Computed values

According to LAK on r²SCAN geometries, a Ga atom (bonded to 4 O; 3.70 Å from the defect) at an O vacancy with one H 2.6 Å away (charge -1; as H on metal; the missing O was bonded to 3 In; the metals nearest to the vacant site are In at 1.7 Å, In at 1.8 Å, In at 2.3 Å, In at 3.1 Å and Ga at 3.4 Å) in amorphous multicomponent oxide with In, Ga and Zn cations in a mole ratio of 2:1:1 (remark: such values missed their lab check; a learned potential made the glass; it may ionize in a larger cell; metals trap two of the electrons, and in HSE06 such forms are almost never as stable as charge +1) has a quadrupole interaction constant C_Q of the ⁷¹Ga nucleus of 21.7 MHz.
According to HSE06 on r²SCAN geometries, a Ga atom (bonded to 4 O; 3.52 Å from the defect) at interstitial H (charge +1; as a hydroxyl; nearest metals Ga at 2.4 Å, Zn at 2.5 Å, In at 2.9 Å, Zn at 3.0 Å and Ga at 3.3 Å) in a-InGaZnO4 obtained at a quenching rate of 3 K ps⁻¹ (remark: such values missed their lab check; a learned potential made the glass; the sign means little, as η is near 1) has a quadrupole interaction constant C_Q of the ⁷¹Ga nucleus of 13.4 MHz.
At the r²SCAN with semicore states level, a Ga atom (bonded to 4 O at 1.82 to 1.90 Å) (the lower in coupling of 2 such) in amorphous multicomponent oxide with In, Ga and Zn cations in a mole ratio of 1:4:1 (defect-free quenched configuration #7) (remark: such values missed their lab check; a learned potential made the glass) shows a quadrupole interaction constant C_Q of the ⁷¹Ga nucleus of -12.6 MHz.
At the HSE06 on r²SCAN geometries level, a Ga atom (bonded to 5 O; to 4 O without the defect; 3.36 Å from the defect) at interstitial H (charge +1; as a hydroxyl; nearest metals Zn at 2.3 Å, In at 2.6 Å, In at 2.6 Å, In at 2.6 Å and In at 3.0 Å) in amorphous multicomponent oxide with In, Ga and Zn cations in a mole ratio of 3:1:1 (remark: such values missed their lab check; a learned potential made the glass; the structure isn't a minimum in HSE06; includes a lasting rearrangement of the glass) shows a quadrupole interaction constant C_Q of the ⁷¹Ga nucleus of 20.1 MHz.
According to HSE06 on r²SCAN geometries, a Ga atom (bonded to 4 O; to 5 O without the defect; 2.89 Å from the defect) at an O vacancy holding two H (charge 0; as two H on metals; the missing O was bonded to 3 Ga; nearest metals Ga at 1.7 Å, Ga at 2.1 Å, Ga at 2.9 Å, Ga at 3.2 Å and Ga at 3.5 Å) in amorphous Ga2O3 (remark: such values missed their lab check; a learned potential made the glass; the sign means little, as η is near 1) has a quadrupole interaction constant C_Q of the ⁷¹Ga nucleus of 29.1 MHz.
According to LAK on r²SCAN geometries, a Ga atom (bonded to 5 O at 1.88 to 1.97 Å) in amorphous ternary oxide containing indium and gallium in a mole ratio of 1 to 1 (defect-free quenched configuration #7) (remark: such values missed their lab check; a learned potential made the glass) has a quadrupole interaction constant C_Q of the ⁷¹Ga nucleus of 12.8 MHz.
According to LAK on r²SCAN geometries, a Ga atom (bonded to 5 O at 1.81 to 2.03 Å) in amorphous In-Ga oxide (In:Ga = 1:2) (defect-free, quenched sample 8) (remark: such values missed their lab check; a learned potential made the glass) has a quadrupole interaction constant C_Q of the ⁷¹Ga nucleus of -24.0 MHz.
According to HSE06 on r²SCAN geometries, a Ga atom (bonded to 5 O; 3.02 Å from the defect) at an O vacancy (charge +2; the missing O was bonded to 2 In and 1 Zn; nearest metals Zn at 2.2 Å, In at 2.3 Å, In at 2.9 Å, Ga at 3.0 Å and In at 3.6 Å) in amorphous In-Ga-Zn oxide (In:Ga:Zn = 10:1:1) (remark: such values missed their lab check; a learned potential made the glass) has a quadrupole interaction constant C_Q of the ⁷¹Ga nucleus of -10.1 MHz.
According to HSE06 on r²SCAN geometries, a Ga atom (bonded to 4 O; 2.34 Å from the defect) at interstitial H (charge -1; as a hydroxyl; nearest metals Ga at 2.3 Å, Ga at 2.4 Å, Ga at 2.6 Å, Zn at 2.7 Å and Ga at 3.1 Å) in amorphous ternary oxide containing gallium and zinc in a mole ratio of 5 to 1 (remark: such values missed their lab check; a learned potential made the glass; metals trap two of the electrons) has a quadrupole interaction constant C_Q of the ⁷¹Ga nucleus of 17.6 MHz.
According to LAK on r²SCAN geometries, a Ga atom (bonded to 4 O at 1.85 to 1.93 Å) in amorphous multicomponent oxide with In, Ga and Zn cations in a mole ratio of 4:1:1 (defect-free quenched configuration #6) (remark: such values missed their lab check; a learned potential made the glass; the sign means little, as η is near 1) has a quadrupole interaction constant C_Q of the ⁷¹Ga nucleus of -16.2 MHz.
According to r2SCAN, a Ga atom (bonded to 5 O; 2.91 Å from the defect) at an O vacancy (charge 0; the missing O was bonded to 2 In and 1 Zn; nearest metals Zn at 1.3 Å, In at 2.1 Å, In at 2.2 Å, Ga at 2.9 Å and Ga at 3.0 Å) in amorphous In-Ga-Zn oxide (In:Ga:Zn = 2:1:3) (remark: such values missed their lab check; a learned potential made the glass) has a quadrupole interaction constant C_Q of the ⁷¹Ga nucleus of 9.4 MHz and an EFG asymmetry parameter η of 0.31.
According to HSE06 on r²SCAN geometries, a Ga atom (bonded to 4 O; 3.52 Å from the defect) at interstitial H (charge +1; as a hydroxyl; nearest metals Ga at 2.5 Å, Zn at 2.6 Å, Ga at 3.2 Å, Zn at 3.3 Å and Ga at 3.3 Å) in amorphous Ga-Zn oxide (Ga:Zn = 2:1) (remark: such values missed their lab check; a learned potential made the glass; includes a lasting rearrangement of the glass) has a quadrupole interaction constant C_Q of the ⁷¹Ga nucleus of 13.9 MHz.
At the HSE06 on r²SCAN geometries level, a Ga atom (bonded to 4 O; 3.15 Å from the defect) at an O vacancy holding two H (charge +2; as one H on metal and a hydroxyl; the missing O was bonded to 3 Ga; nearest metals Ga at 1.8 Å, Ga at 2.1 Å, Ga at 2.1 Å, Ga at 3.1 Å and Ga at 3.6 Å) in amorphous ternary oxide containing indium and gallium in a mole ratio of 1 to 5 (remark: such values missed their lab check; a learned potential made the glass) shows a quadrupole interaction constant C_Q of the ⁷¹Ga nucleus of -18.5 MHz.
At the r2SCAN level, a Ga atom (bonded to 4 O; 3.24 Å from the defect) at an O vacancy holding one H (charge +1; as H on metal; the missing O was bonded to 1 Ga and 2 Zn; nearest metals Zn at 2.0 Å, Ga at 2.1 Å, Zn at 2.3 Å, Ga at 2.9 Å and Ga at 3.2 Å) in amorphous Ga-Zn oxide (Ga:Zn = 1:1) (remark: such values missed their lab check; a learned potential made the glass; the sign means little, as η is near 1) shows a quadrupole interaction constant C_Q of the ⁷¹Ga nucleus of -12.0 MHz and an EFG asymmetry parameter η of 0.92.
At the r²SCAN with semicore states level, a Ga atom (bonded to 4 O at 1.84 to 1.88 Å) in amorphous In-Ga-Zn oxide (In:Ga:Zn = 1:3:2) (defect-free, quenched sample 8) (remark: such values missed their lab check; a learned potential made the glass) shows a quadrupole interaction constant C_Q of the ⁷¹Ga nucleus of 19.8 MHz.
According to HSE06 on r²SCAN geometries, a Ga atom (bonded to 4 O; 2.92 Å from the defect) at an O vacancy holding one H (charge -1; as H on metal; the missing O was bonded to 1 In, 2 Ga and 1 Zn; nearest metals Ga at 1.8 Å, In at 1.9 Å, Ga at 2.3 Å, Zn at 2.3 Å and Ga at 3.5 Å) in amorphous multicomponent oxide with In, Ga and Zn cations in a mole ratio of 3:2:1 (remark: such values missed their lab check; a learned potential made the glass; metals trap two of the electrons, and in HSE06 such forms are almost never as stable as charge +1; the sign means little, as η is near 1) has a quadrupole interaction constant C_Q of the ⁷¹Ga nucleus of 6.4 MHz.
At the LAK on r²SCAN geometries level, a Ga atom (bonded to 6 O; 3.29 Å from the defect) at an O vacancy (charge +2; the missing O was bonded to 2 In and 2 Zn; nearest metals In at 1.8 Å, Zn at 2.0 Å, Zn at 2.3 Å, In at 3.0 Å and Ga at 3.3 Å) in amorphous In-Ga-Zn oxide (In:Ga:Zn = 2:3:1) (remark: such values missed their lab check; a learned potential made the glass) shows a quadrupole interaction constant C_Q of the ⁷¹Ga nucleus of -7.7 MHz.
According to r2SCAN, a Ga atom (bonded to 4 O and 1 H; to 5 O without the defect; 1.85 Å from the defect) at an O vacancy with one H 3.8 Å away (charge -1; as H on metal; the missing O was bonded to 1 In, 1 Ga and 2 Zn; the metals nearest to the vacant site are Zn at 1.6 Å, In at 1.6 Å, Zn at 2.1 Å, Zn at 2.4 Å and Ga at 2.9 Å) in amorphous In-Ga-Zn oxide (In:Ga:Zn = 1:1:4) (remark: such values missed their lab check; a learned potential made the glass; it may ionize in a larger cell; metals trap two of the electrons, and in HSE06 such forms are almost never as stable as charge +1) has a quadrupole interaction constant C_Q of the ⁷¹Ga nucleus of -18.2 MHz and an EFG asymmetry parameter η of 0.33.
According to LAK on r²SCAN geometries, a Ga atom (bonded to 4 O; 3.61 Å from the defect) at an O vacancy holding one H (charge -1; as H on metal; the missing O was bonded to 1 In and 3 Zn; nearest metals Zn at 1.7 Å, In at 1.8 Å, Zn at 2.2 Å, Zn at 2.5 Å and Zn at 3.5 Å) in amorphous multicomponent oxide with In, Ga and Zn cations in a mole ratio of 1:1:2 (remark: such values missed their lab check; a learned potential made the glass; it may ionize in a larger cell; metals trap two of the electrons, and in HSE06 such forms are almost never as stable as charge +1) has a quadrupole interaction constant C_Q of the ⁷¹Ga nucleus of -16.4 MHz.
According to LAK on r²SCAN geometries, a Ga atom (with a share of the trapped electrons; neighbours O at 1.96, 2.00, 2.02 and 2.02 Å; nearest metal In at 2.77 Å; 1.91 Å from the defect) at an O vacancy holding one H (charge -1; as H on metal; the missing O was bonded to 1 In and 2 Ga; nearest metals In at 1.7 Å, Ga at 1.9 Å, Ga at 2.4 Å, In at 3.2 Å and Ga at 3.4 Å) in amorphous ternary oxide containing indium and gallium in a mole ratio of 2 to 1 (remark: such values missed their lab check; a learned potential made the glass; it may ionize in a larger cell; metals trap two of the electrons, and in HSE06 such forms are almost never as stable as charge +1) has a quadrupole interaction constant C_Q of the ⁷¹Ga nucleus of 11.9 MHz and an EFG asymmetry parameter η of 0.28.
At the HSE06 on r²SCAN geometries level, a Ga atom (bonded to 4 O; 3.98 Å from the defect) at an O vacancy holding one H (charge +1; as H on metal; the missing O was bonded to 1 Ga and 3 Zn; nearest metals Ga at 1.9 Å, Zn at 2.0 Å, Zn at 2.5 Å, Zn at 2.6 Å and Zn at 3.5 Å) in amorphous ternary oxide containing gallium and zinc in a mole ratio of 1 to 2 (remark: such values missed their lab check; a learned potential made the glass) shows a quadrupole interaction constant C_Q of the ⁷¹Ga nucleus of 12.7 MHz.